DFT results

## monoclinic LiYO2, under biaxial strain of +2.4% in the (001) plane, other dimensions fixed
GLLB-SC results
conduction-band effective mass: 0.53 mₑ